Computed values

transition state for gas-phase ligand exchange between PtF6 and Ga(CH3)3 to give Pt(CH3)F5 and Ga(CH3)2F, triplet pathway
functional: ωB97X-D3(BJ)
length of the forming Ga–F bond: 1.75 Å
forming-bond Ga-F Mayer BO: 0.99